DFT results

HSE run on wurtzite GaN, manganese-for-gallium substitution, total magnetic moment 4 μB for q = 0 and 5 μB for q = -1 (remark: from an extrapolated curve; such barriers missed their lab check, and real ones can be far lower) finished: classical activation energy for hole capture at charge -1, from the CC diagram = 0.40 eV
RPBE//rev-vdW-DF2 run on H2 adsorbed on Ru(0001) precovered with 1.3 cymene per nm², 1.59 nm² cell, cymene: p-cymene (remark: the same calculation in rev-vdW-DF2 missed its lab check on clean surfaces; an adsorbed state may be short-lived) finished: adsorption energy (negative values indicate binding) = -0.16 eV
vdW-DF2 run on HfCp2Cl2 adsorbed on bare RuO2(110), coverage 0.85 per nm², intact (remark: at best metastable, as a reacted form is lower in r2SCAN+rVV10) finished: shortest bond from adsorbate Cl to surface Ru = 2.67 Å
HSE run on N vacancy in the interfacial region of pseudomorphic Al0.25Ga0.75N on GaN(0001), 4.1 Å into the Al0.25Ga0.75N from interface 2, the N face, (000-1), of GaN against Al0.25Ga0.75N, at a site bonded to 1 Al + 3 Ga (remark: one site in one model; one charge is only metastable; this method missed its lab check) finished: vertical trap level above EV of GaN, charge state -1 → 0 = 2.47 eV, E_relax after vertical transition (-1 → 0) = 0.79 eV, mass-weighted structural difference between the equilibrium geometries in charge states 0 and -1 = 2.7 amu^½ Å
r²SCAN+rVV10 with HSE06 band edges run on Te-I, substitutional arsenic dopant (remark: this method missed its lab check) finished: highest thermodynamically stable charge state = 0.00 e, lowest stable net charge = -1 e
HSE06 on r²SCAN geometries run on amorphous gallium-zinc oxide (1:5 Ga:Zn), O atom (neighbours Ga at 1.91 Å (which has 4 O), Zn at 1.92 Å (4 O), Zn at 1.97 Å (3 O), Zn at 2.06 Å (3 O); 2.77 Å from the defect) at an O vacancy (charge 0; the missing O was bonded to 4 Zn; nearest metals Zn at 1.6 Å, Zn at 1.7 Å, Zn at 1.7 Å, Zn at 1.9 Å and Zn at 3.7 Å) (remark: such values missed their lab check; a learned potential made the glass) finished: ¹⁷O quadrupole coupling C_Q (eQV_zz/h) = -3.70 MHz, EFG tensor asymmetry = 0.57
HSE run on ZrSiO4 (I41/amd), F on O's site, in its lowest form at each charge (remark: not checked against measurements) finished: relaxation volume for q = +1, EF at the VBM = 1.2 Å3, relaxation volume (charge state +1, electron reservoir at the CBM) = 5.6 Å3, sensitivity of the defect formation energy to biaxial tensile strain in the (001) plane, charge state +1, electron chemical potential at the VBM = -18 meV/%, strain derivative of the defect formation energy for uniaxial stress along [100] (tensile strain positive), charge state +1, EF at the VBM, minimum over defect orientations = -38 meV/%, strain coefficient of the formation energy (tension positive) for uniaxial loading along [100] with free lateral relaxation, most positive over orientations, charge +1, Fermi level at EV = 21 meV/%
PBEsol + non-self-consistent spin-orbit coupling on rescaled r²SCAN geometries run on Ta (Im-3m), free-standing 0.44 nm diameter [110] nanowire, 4 atoms per repeat (remark: run without spin, though it may be magnetic) finished: g(EF), electronic density of states per atom at the Fermi level = 1.21 states/(eV atom)
r²SCAN+rVV10 run on polar orthorhombic (Pca2_1) ZrO2, Al on 6.25% of cation sites, Si on 3.12% of cation sites, compensating O vacancies on 1.56% of O sites, fully relaxed (zero stress), one Zr29Al2SiO63 SQS realization, single ferroelectric domain, Voigt axes 1 ∥ long lattice vector and 3 ∥ P counted from fluorite (remark: not checked against measurements; the polar phase is strongly distorted) finished: piezoelectric tensor component e33 = -1.40 C m⁻², piezoelectric tensor component e31 = -1.01 C m⁻², piezoelectric tensor component e32 = -1.76 C m⁻², piezoelectric tensor component e15 = -0.21 C m⁻², piezoelectric tensor component e24 = 0.96 C m⁻²
PBE0-D3(BJ) run on gas-phase reaction SiMe3Cl + HF → SiMe2FCl + CH4 (remark: not checked against measurements; the barrier from the reactants' complex may be much higher) finished: one-step enthalpic barrier at 298 K, measured from the isolated reactants = 127.3 kJ mol⁻¹, Eyring activation entropy of one step at 298 K and 1 bar, with separated reactants as reference = -141 J/(mol K)
HSE run on wurtzite AlN (P63mc), nitrogen antisite on the aluminum site, charge +1, spin 1/2, about Cs symmetry, nucleus: Al with 4 N at 1.86 to 1.98 Å, 2.85 Å from the atom with the most spin, mean of 2 alike (remark: the isotropic part lacks core polarization) finished: principal ²⁷Al hyperfine coupling of smallest magnitude = 4.12 MHz, intermediate-magnitude principal value of the ²⁷Al hyperfine tensor = 4.74 MHz, largest-magnitude principal component of A(²⁷Al) = 8.96 MHz
transition-state theory on rev-vdW-DF2//r²SCAN+rVV10 run on clean TiN(100), reaction Ru(tmm)(CO)3 → Ru(tmm)(CO)2* + CO* (Ru(tmm)(CO)3 = tricarbonyl(trimethylenemethane)ruthenium) at a full inhibitor layer of acetic acid (bound by AcOH → C2H3O2* + ½ H2; 5.6 per nm²), at a gas pressure of 10 Pa, in a 1.78 nm² simulation cell (remark: not checked against measurements; from a constrained structure, not a true saddle; its electronic state is in doubt; the final products' energy is unknown; with estimated vibrations) finished: log10 of net reaction events per site per second at 150 °C, disregarding competing reactions = -40.5, log10 of net reaction events per site per second at 250 °C, disregarding competing reactions = -33.2, log10 of net reaction events per site per second at 350 °C, disregarding competing reactions = -28.2
rev-vdW-DF2//r²SCAN+rVV10 run on HfF4(100), ligand transfer F* + BCl3 → Cl* + BFCl2, which hands Cl to a top Hf atom (originally bonded to 6 F), 1.52 nm² cell (remark: r2SCAN+rVV10 missed its lab check on barriers) finished: activation energy Ea, referenced to the adsorbed state = 0.25 eV, relative energy of the transition state, with the separated reactants as zero = -0.13 eV, reverse reaction barrier with the products still adsorbed = 0.22 eV, Ea,overall (largest rise from any state to a later one, incl. desorption) = 0.25 eV
r²SCAN+rVV10 run on bare Rh(111), C atom (bonded to 3 H and C) of intact adsorbed EtCOOH, coverage 1.01 per nm² finished: bond distance R(C–H) = 1.09 Å, carbon–carbon bond length = 1.52 Å, height relative to the topmost heavy atom of the surface before adsorption = 4.6 Å
B3LYP-D4/C-PCM run on second transition state in the aqueous cleavage of the Si-F bond of SiF3-F by H3PO4, 3 further explicit waters, etchant at 1 mol/L, associative path; at this point: Si-O forms finished: length of the Si–F bond to the leaving group = 1.680 Å, modulus of the imaginary frequency ωi = 72 cm-1, d(Si–O) of the forming bond = 2.975 Å, ∠(forming bond, bond to LG) = 79 degrees
r²SCAN+rVV10 run on Zr(OMe)4 adsorbed on hydroxylated α-Al2O3(0001), with 15.3 bridging OH per nm², not dissociated, surface concentration 0.73E14 cm-2 finished: shortest bond from adsorbate Zr to surface O = 2.42 Å, shortest O-H···O hydrogen bond length, from surface H to acceptor O = 1.61 Å, largest change in zirconium-oxygen bond length on adsorption = 0.152 Å, largest change in carbon-oxygen bond length on adsorption = 0.013 Å
r²SCAN molecular dynamics run on (0001) facet of a graphite crystal, one impact of a neutral 36 eV Ar atom, θ = 0° from the surface normal, impact parameters b1 = 0.08 Å and b2 = 1.36 Å (both top-layer C), T_slab = 0 K, depth = 0 at the topmost host atom, negative above (remark: one trajectory, not a mean) finished: E_kin,slab(t = 65.7 fs) = 14.18 eV, E_kin,slab(t = 78.4 fs) = 12.01 eV, E_kin,slab(t = 88 fs) = 12.90 eV, E_kin,slab(t = 97.8 fs) = 9.62 eV, E_kin,slab(t = 139.9 fs) = 10.52 eV
r²SCAN+rVV10//rev-vdW-DF2 run on SiI4* → SiI3* + I* on the Si-terminated TaSi2(10-12) surface (remark: not checked against measurements; the surface itself rearranges) finished: ΔE_rxn (species adsorbed separately) = -1.74 eV
LAK on r²SCAN geometries run on low-density a-InGaZnO4 model with ρ = 5.53 g·cm⁻³, O atom (bonded to 1 In, 1 Ga and 1 Zn; to 1 Ga and 2 Zn without the defect; 3.98 Å from the defect) at interstitial H (charge +1; as a hydroxyl; nearest metals In at 2.6 Å, In at 2.6 Å, In at 2.7 Å, Ga at 2.8 Å and Ga at 2.8 Å) (remark: such values missed their lab check; a learned potential made the glass; includes a lasting rearrangement of the glass) finished: ¹⁷O quadrupole coupling C_Q (eQV_zz/h) = 4.97 MHz
r²SCAN run on grain boundary diffusion of Cu along the Σ5 (310)[001] symmetric tilt grain boundary in fcc Au (remark: this method missed its lab check) finished: ΔE_sub of Cu relative to the most stable Cu state there = 0.00 eV, energy of the Cu_Au–V_Au pair relative to the most stable Cu state there = 0.40 eV, energy difference between the Cu interstitial or interstitialcy and the most stable state of Cu there = 0.36 eV
RPBE//r²SCAN+rVV10 run on initially bare Cu(111), after adsorbing 1.5 Cl per nm², reaction HCl(g) → Cl(surface) + 1/2 H2(g), 0.66 nm² cell (remark: r2SCAN+rVV10 missed its lab check) finished: cumulative average reaction energy up to this coverage, starting from zero = -0.55 eV
HSE06 ΔSCF on r²SCAN+rVV10 geometries run on amorphous SiO2 surface at a coverage of 4.1 OH per nm², O atom (in a molecule with no bond to the surface; bonded to H and C; donating an H bond to O) of intact adsorbed acetic acid, adsorbed at an areal density of 0.69/nm² (remark: its lab check passed, but had no case like this; one small patch, and a learned potential made the glass; the surface is metastable, as it has a lower form) finished: O 1s core-electron binding energy (CEBE) from the adsorbate-free substrate's vacuum level on a scale anchored to one measured line = 539.70 eV, O 1s binding energy shift relative to the substrate peak = 1.53 eV
B2GP-PLYP-D3(BJ)//ωB97X-D3(BJ) run on gaseous Mo(O)MeCl⁻, doublet, anion of: chloro(methyl)oxomolybdenum finished: quartet–doublet electronic energy gap (EQ − ED) = 0.32 eV
r²SCAN run on Hf0.5Zr0.5O2 in the tetragonal P42/nmc phase with 3.12% cerium substitution on the cation sublattice, 0 GPa, Zr16Hf15CeO64 quasirandom supercell, single configuration (remark: not checked against measurements) finished: shortest cell edge in the pseudocubic setting = 5.087 Å, pseudocubic lattice parameter bpc, with apc ≤ bpc ≤ cpc = 5.088 Å, pseudocubic long-axis length = 5.224 Å